First-principles data

With optB88-vdW//rev-vdW-DF2, we obtain for H2O adsorbed on Rh(211) precovered with 1.7 (Cp) per nm² (1.78 nm² cell) (remark: the same calculation in rev-vdW-DF2 missed its lab check on clean surfaces; the search may have missed a lower arrangement of the layer; the clean surface's cell may differ in width) a shift in adsorption energy vs. the clean surface (positive if weaker) of 0.01 eV.
With rev-vdW-DF2, we obtain for HCOOH adsorbed on Mo(321) precovered with 3.0 (CH3)3CN per nm² (1.67 nm² cell) (remark: this method missed its lab check on clean surfaces; the layer rearranges into a lower form than its reference; the search may have missed a lower arrangement of the layer; the clean surface's cell may differ in width) a shift in adsorption energy vs. the clean surface (positive if weaker) of 0.35 eV.
With optB88-vdW//rev-vdW-DF2, we obtain for O adatom on Ru(10-15) precovered with 1.8 ethylbenzene molecules per nm² (1.69 nm² cell, PhEt: ethylbenzene) (remark: the same calculation in rev-vdW-DF2 missed its lab check on clean surfaces; the clean surface's cell may differ in width) a shift in adsorption energy vs. the clean surface (positive if weaker) of -0.08 eV.
Calculations on H2_ad on the iridium (111) facet already bearing Cp ligands at a surface density of 1.2 nm⁻² (1.61 nm² cell) with rev-vdW-DF2 (remark: this method missed its lab check on clean surfaces; the clean surface's cell may differ in width) yield a shift in adsorption energy vs. the clean surface (positive if weaker) of -0.04 eV.